According to harmonic transition-state theory on r2SCAN+rVV10//rev-vdW-DF2, the elementary step RuH(PF3)4* + * → Ru(PF3)4* + H* on Ru(0001) (remark: the same calculation in rev-vdW-DF2 missed its lab check on barriers; the barrier may be too low, as DFT didn't follow the whole path) has a log10 of the site-normalized backward rate constant in s⁻¹ at unit coverages, 300 °C of 5.6. According to harmonic transition-state theory on r2SCAN+rVV10//rev-vdW-DF2, SiH3N(C(CH3)(NCH3))(CH3)* → SiH2N(C(CH3)(NCH3))(CH3)* + H* on the Co(0001) surface (remark: the same calculation in rev-vdW-DF2 missed its lab check on barriers; it probably has a faster way to split; only an estimate, as no saddle converged; a reactant or product has no intact minimum) has a log10 of the site-normalized backward rate constant in s⁻¹ at unit coverages, 300 °C of -9.9. According to harmonic transition-state theory on r2SCAN+rVV10//rev-vdW-DF2, P2_ad → 2 P_ad on Mo(110) (remark: the same calculation in rev-vdW-DF2 missed its lab check on barriers; no saddle was found on the path) has a log10 of the site-normalized backward rate constant in s⁻¹ at unit coverages, 300 °C of -0.6. According to harmonic transition-state theory on optB88-vdW//rev-vdW-DF2, the reaction HI* + O* → OH* + I* on Ni/Si-terminated NiSi(010) (axes b < a < c) (remark: the same calculation in rev-vdW-DF2 missed its lab check on barriers) has a log10 of the site-normalized backward rate constant in s⁻¹ at unit coverages, 300 °C of 3.4. At the harmonic transition-state theory on optB88-vdW//rev-vdW-DF2 level, the reaction SiH4* → SiH3* + H* on Si-terminated tetragonal MoSi2(112) precovered with 4.0 N(CH3)2 per nm² (1.24 nm² cell) (remark: the same calculation in rev-vdW-DF2 missed its lab check on clean surfaces' barriers; an adsorbed state may be short-lived; the saddle has no imaginary mode on a rigid slab) shows a log10 of the site-normalized backward rate constant in s⁻¹ at unit coverages, 300 °C of 0.1. According to harmonic transition-state theory on RPBE//rev-vdW-DF2, the formation of 2 H* from H2* on Rh(111) carrying 2.5 EtCp groups/nm² (slab area 1.57 × 10⁻¹⁴ cm² per cell) has a log10 of the site-normalized backward rate constant in s⁻¹ at unit coverages, 300 °C of 7.1 and a log10 of the reactive sticking coefficient at 300 °C, neglecting site blocking by the layer of -4.3. At the harmonic transition-state theory on r2SCAN+rVV10//rev-vdW-DF2 level, the reaction SiBrI* → SiI* + Br* on Si-terminated NbSi2(10-12) (remark: the same calculation in rev-vdW-DF2 missed its lab check on barriers; a pose with a barely broken bond is lower) shows a log10 of the site-normalized backward rate constant in s⁻¹ at unit coverages, 300 °C of 2.1. At the harmonic transition-state theory on optB88-vdW//rev-vdW-DF2 level, the surface reaction MoO(NH3)(ads) → MoO(ads) + NH3(ads) on Mo/N-terminated β-Mo2N(001) (remark: the same calculation in rev-vdW-DF2 missed its lab check on barriers; the program warned about an electronic state) shows a log10 of the site-normalized backward rate constant in s⁻¹ at unit coverages, 300 °C of 5.0. At the harmonic transition-state theory on optB88-vdW//rev-vdW-DF2 level, the SiF2I(a) → SiFI(a) + F(a) step on the C49-TiSi2(021) slab terminated by Si (bulk cell with a < c < b) (remark: the same calculation in rev-vdW-DF2 missed its lab check on barriers) shows a log10 of the site-normalized backward rate constant in s⁻¹ at unit coverages, 300 °C of 6.5. At the harmonic transition-state theory on optB88-vdW//rev-vdW-DF2 level, the reaction Al(C2H5)(acac)* → Al(acac)* + C2H5* on Al-terminated θ-CuAl2(001) (acac: acetylacetonate) (remark: the same calculation in rev-vdW-DF2 missed its lab check on barriers; the surface itself rearranges) shows a log10 of the site-normalized backward rate constant in s⁻¹ at unit coverages, 300 °C of 8.2. According to harmonic transition-state theory on optB88-vdW//rev-vdW-DF2, CoH(PF3)2* → CoH(PF3)* + PF3* on Al/Co-terminated CoAl(110) (remark: the same calculation in rev-vdW-DF2 missed its lab check on barriers; a ligand is bound by another atom than usual; the program warned about an electronic state; no saddle, as the path falls straight to the products) has a log10 of the site-normalized backward rate constant in s⁻¹ at unit coverages, 300 °C of 8.8. At the harmonic transition-state theory on RPBE//rev-vdW-DF2 level, the RuCl4 + AlCl3 → AlCl4 + RuCl3 reaction with all species adsorbed on Al-terminated RuAl(100) (remark: a bond is so stretched that an adsorbate may be little more than its pieces; close to its periodic image, so may depend on the cell's size) shows a log10 of the site-normalized backward rate constant in s⁻¹ at unit coverages, 300 °C of -2.0. At the harmonic transition-state theory on RPBE//rev-vdW-DF2 level, the elementary step SiH2I2* + * → SiH2I* + I* on Cu(111) (remark: it probably has a faster way to split) shows a log10 of the site-normalized backward rate constant in s⁻¹ at unit coverages, 300 °C of 10.8 and a log10 of the reaction probability per incident gas molecule at 300 °C of 0.0. At the harmonic transition-state theory on RPBE//rev-vdW-DF2 level, C2H6(ads) → C2H5(ads) + H(ads) on Al-terminated γ-TiAl(110) (remark: a lower minimum than the products' lies just after the saddle) shows a log10 of the site-normalized backward rate constant in s⁻¹ at unit coverages, 300 °C of 1.4.